Computed values

crystal & case & theory & remark & result \\
\hline
reaction MoO2(acac)2(g) + CH3CH2OH(g) → Mo(s) + 5 CH2CHOH(g) + 2 CO(g) & acac: acetylacetonate & rev-vdW-DF2 & this method missed its lab check, putting depositions too far uphill & electronic contribution to the reaction energy 8.32 eV; ΔG at 200 °C with each gas at 1 bar 4.02 eV; ΔG at 300 °C with each gas at 1 bar 3.20 eV; ΔG at 400 °C with each gas at 1 bar 2.39 eV \\
Ir_6 on graphene & most stable configuration found, no reaction with the surface & r2SCAN+rVV10 & this method missed its lab check & energy gain per atom on clustering of isolated adatoms (positive if clustering is favorable) 3.07 eV; ΔE for detaching one adatom to infinite separation on the surface 4.53 eV; energy per metal atom referenced to the bulk phase of the metal 3.33 eV; E_bind per atom, free-atom reference (positive = stable) 4.24 eV; fragmentation energy into adsorbed clusters of 4 and 2 atoms 5.08 eV; fragmentation energy into adsorbed clusters of 3 and 3 atoms 5.28 eV \\
thermal-mode ALD of NiSi₂, step 1 Ni(CH₂CHCH₂)₂, step 2 Si₂H₆, on the Si-terminated NiSi₂(111) growth surface & doses: 10 Pa for 2 s then 100 Pa for 10 s, with 5 s purges & a mean-field microkinetic model on optB88-vdW//rev-vdW-DF2 (worse than guessing on published processes) & this model missed its lab check; growth from the precursor alone may be false; the model has no sink for the precursor's carbon, so any that stays limits growth; saturation is unsure, as dense layers rebuild the surface; no growth of NiSi2, with solid C favoured; that may be false, as this functional puts deposition too far uphill; not yet steady & net Ni deposition per ALD cycle at 100 °C 0.087 atoms/nm²; net Si deposition per ALD cycle at 100 °C 0.045 atoms/nm² \\
clean NiAl(110) & reaction [C6H6N]* + Hf(NMe2)4 → NMe2* + [C6H6N]Hf(NMe2)3 (Hf(NMe2)4 = tetrakis(dimethylamido)hafnium) at a full inhibitor layer of aniline (bound by aniline → C6H6N* + ½ H2; 4.3 per nm²), less one molecule per cell,, supercell area of 0.92 nm² & optB88-vdW//r2SCAN+rVV10 & not checked against measurements; crowded by its periodic images; from a constrained structure, not a true saddle & activation barrier relative to the adsorbed state 1.81 eV \\
bare ruthenium(0001) & reaction Ti(NMe2)4 → Ti(NMe2)3* + NMe2* (Ti(NMe2)4 = tetrakis(dimethylamido)titanium) at a full inhibitor layer of acetic acid (bound by AcOH → C2H3O2* + ½ H2; 7.6 per nm²), less one molecule per cell,, 10 Pa gas pressure, 1.57 nm² cell & transition-state theory on optB88-vdW//r2SCAN+rVV10 & not checked against measurements; a surface atom is drawn up, over an unknown barrier; from a constrained structure, not a true saddle; with estimated vibrations & log10(k/s⁻¹) from the adsorbed state at 250 °C -48.7 \\
the aqueous conversion of [Ni(C6H5O3)(H2O)4]⁺ (octahedral, triplet, ligand bound by 1 carbonyl O and 1 phenolic O) to [Ni(C6H5O3)(H2O)3]⁺ (square pyramidal, triplet, ligand bound by 1 carbonyl O and 1 phenolic O) & balanced by liquid water; ligand, in any protonation state: maltolate & LC-ωPBE-D3(BJ)/SMD//B3LYP-D4 with no outer waters & not checked against measurements & change in standard Gibbs free energy at 25 °C 14.6 kJ/mol \\
OH-covered Si-terminated CoSi₂(111) & A = 1.12 nm² & optB88-vdW//rev-vdW-DF2 & not checked against measurements; the surface itself rearranges & mean energy of formation per adsorbate from H₂O(g) and H₂(g) at 13.5 per nm² -1.16 eV \\
methylated amorphous SiO2 (a model of SiOCH), with 2.8 Si-CH3 and 1.4 OH per nm² & reaction OH* + Hthd → thd* + H2O (Hthd = 2,2,6,6-tetramethyl-3,5-heptanedione (enol)), 1.45 nm² cell & optB88-vdW//r2SCAN+rVV10 & r2SCAN+rVV10 missed its lab check on barriers; a higher saddle may lie on the way; one patch of a glass that a learned potential made; the slab may have a lower form & activation barrier relative to the adsorbed state 1.96 eV; ETS relative to the separated reactants 0.61 eV \\
w-Al₀.₆₇Sc₀.₃₃N(0001) capacitor (Pt(111) electrodes, shorted, V = 0) & 8 cation planes thick, ordered alloy with zigzag chains of the rarer cation, fcc Pt strained to fit the film, abrupt single-domain model, with 1/3 N removed and 1/3 O added for each outermost cation at its top interface & LDA on r2SCAN+rVV10 geometries & not checked against measurements; such voltages were far off in lab checks, mostly with the wrong sign & built-in potential at zero displacement field (top minus bottom electron barrier) -0.23 V \\
bare copper(111) & reaction [C5H7O2]* + Ta(NMe2)5 → NMe2* + [C5H7O2]Ta(NMe2)4* (Ta(NMe2)5 = pentakis(dimethylamido)tantalum) at a full inhibitor layer of acetylacetone (enol) (bound by Hacac → C5H7O2* + ½ H2; 2.7 per nm²), supercell area of 1.48 nm² & r2SCAN+rVV10 & not checked against measurements; a product has no bond to the surface, and might desorb & ΔE_rxn (separated reactants → adsorbed products) -1.26 eV \\
bare tungsten(110) & reaction [C5H7O2]* + Mo(MeCp)(CO)2(NO) → [C5H7O2]Mo(MeCp)(CO)(NO)* + CO (Mo(MeCp)(CO)2(NO) = dicarbonyl(methylcyclopentadienyl)(nitrosyl)molybdenum) at a full inhibitor layer of acetylacetone (enol) (bound by Hacac → C5H7O2* + ½ H2; 2.7 per nm²), supercell area of 1.48 nm² & optB88-vdW//r2SCAN+rVV10 & not checked against measurements; a spectator ligand has slipped on or left its metal; an unconfirmed saddle & ETS relative to the separated reactants 1.87 eV; activation barrier relative to the adsorbed state 2.57 eV \\
TiN(001)/m-ZrO₂(010)/TiN(001) stack with an interstitial O & 2.0 Å from the terminating plane of the electrode at interface 1, density per area 9.2×10¹³ cm⁻² & LAK & one site in one model; the defect moves or rebonds away from this site; only its sign was checked against measurements & electron barrier shift (positive for an increase in effective work function) 0.23 eV \\
gaseous TaCl4(NC4H8) & name: tetrachloro(pyrrolidino)tantalum & ωB97M-V//ωB97X-D3(BJ) & - & Ta 5d contribution to the orbital occupied by the extra electron at the optimized anion geometry 74 %; Cl 3p contribution to the orbital occupied by the extra electron at the optimized anion geometry 17 %; excess-electron MO fraction outside the free atoms' occupied AO shells (optimized anion) 6 %; r_rms of the extra electron's orbital in the relaxed anion 1.7 Å \\
TiN(111) ending in a complete oxygen layer at the would-be nitrogen sites, with every third O atom bonded to H & bis(ethylcyclopentadienyl)ruthenium adsorbed on a full inhibitor layer of trimethoxy(propyl)silane (bound by Si(nPr)(OMe)3 + H* → SiC5H13O2* + CH4O; 1.8 per nm²), supercell area of 1.62 nm² & r2SCAN+rVV10 & - & minimum molecule–inhibitor H–H distance 2.21 Å; vertical distance of the precursor's Ru above the undisturbed layer's highest heavy atom 0.4 Å; net Bader charge of the adsorbed molecule 0.02 e \\
CuAu-ordered Ga₀.₅Al₀.₅As & Se substitutional on As (SeAs), ordered phase of the alloy & DD-RSH-CAM & a charge may not be stable; this method missed its lab check & transition level ε(+1/−1) measured from the VBM 2.00 eV; transition level ε(+1/−1) measured down from the CBM 0.03 eV \\
hydroxylated MgO(111), with 13.1 bridging OH per nm² & band of the bend of OH bonded to Hf and three Mg (the lower in wavenumber of 2 such; one mode per cell) at the reacting site after the step O-H* + HfCl4 → O-HfCl3* + HCl, 0.9 nm² cell & r2SCAN+rVV10 & such values missed their lab check in r2SCAN+rVV10; the product may have lower forms & harmonic wavenumber 860 1/cm; ω_harm (D in place of H) 627 1/cm \\